Si(110) with a single hydrogen atom chemisorbed on each first-layer silicon atom, etch step (*Si)(*SiH)SiF2 + H2O(g) → (*SiH)SiF2(OH) + *SiH (H2O breaking the Si-Si back bond; once the site has reacted with 1 HF), 1.25 nm² supercell by HSE06-D3(BJ)//r2SCAN+rVV10 with a ωB97M-V cluster correction (remark: r2SCAN+rVV10 missed its lab check on barriers; a higher saddle may lie on the way) → activation barrier relative to the adsorbed reactants 0.90 eV, transition state energy ETS referenced to the free reactants 0.70 eV, reverse activation energy 2.34 eV
α-cristobalite SiO2(101) with 4.9 single silanols per nm², reaction O-Si(SiCl3)Cl2* + H2O + H2O → O-Si(SiCl3)Cl(OH)* + HCl + H2O (co-reactant's ligand exchange; following O-H* + Si2Cl6 → O-Si(SiCl3)Cl2* + HCl; the grafted Si is bonded to one O of the surface; SiCl3 = trichlorosilyl), 1.63 nm² cell by ωB97M-V//r2SCAN+rVV10 (remark: r2SCAN+rVV10 missed its lab check on barriers) → activation barrier relative to the adsorbed state 0.67 eV, relative energy of the transition state (zero = separated reactants) -0.44 eV, energy barrier of the reverse surface reaction, from adsorbed products 0.24 eV, energetic span of the reaction path, desorption included (largest rise from any state to a later one) 1.16 eV